Computed values

UOS(100) surface (P4/nmm, tetragonal), 5.6 Å thick by PBEsol -> maximum atom-resolved spin moment 1.817 μB
K₂N₂Cl(010) surface (C2/m, monoclinic), 12.6 Å thick by r²SCAN -> surface energy per unit area 0.27 J m⁻²
YPd₄Ga₈ (C2/m, monoclinic) by HSE06 -> DOS near EF (about ±0.4 eV) 0.256 states/eV per atom
Nb₂GaC MAX phase (P6₃/mmc, hexagonal), manganese substitutional on niobium, 1 of 16 replaced by HSE06 -> DOS near EF (about ±0.4 eV) 0.311 states/eV per atom, spin polarization near the Fermi level -0.11 %, M_tot per cell 4.073 μB, maximum atom-resolved spin moment 3.858 μB
Ta₁₀Ge₅Si (F222, orthorhombic), neutral vacancy on the tantalum sublattice (11-fold site), 32-atom simulation cell by r²SCAN -> DOS near EF (about ±0.4 eV) 0.327 states/eV per atom
MgZnIn, (11-20)-oriented slab, approximately 9 Å thick, with Tl on the outermost In sites by optB86b-vdW -> calculated energy band gap 0.00 eV
Hf₃PTe₃(010) surface (P2₁/m, monoclinic), 5.7 Å thick by vdW-DF-cx -> DOS near EF (about ±0.2 eV) 0.405 states/eV per atom
TaNbN (P-3m1, trigonal), neutral interstitial hydrogen atom, 24-atom cell, chemical potentials of the pure elements by PET-MAD-S 1.6 (machine-learned potential) -> formation enthalpy 0.01 eV
La₆GaSn₂ (P-62m, hexagonal) by PBEsol -> elastic constant C33 76.16 GPa, elastic constant C44 26.17 GPa, polycrystalline Poisson's ratio ν (Hill average) 0.310, polycrystalline longitudinal sound velocity 3.412 km s⁻¹, speed of sound (shear waves, polycrystal) 1.789 km s⁻¹, Debye characteristic temperature from elastic data 190.3 K
Nb₄Ru(100) surface (C2/m, monoclinic), 12.9 Å thick by HSE06 (remark: doubtful: it includes the strain energy of another functional's geometry) -> surface energy per unit area 3.08 J m⁻²
Y₄Zr₃O₁₂ (P-1, triclinic), vanadium substitutional on zirconium (site 2 of 2), 1 of 6 replaced by r²SCAN (remark: doubtful) -> calculated width of the largest electronic gap close to EF 1.680 eV
CaAuAgIn (F-43m, cubic) by r²SCAN -> volume per atom 21.3 A^3/atom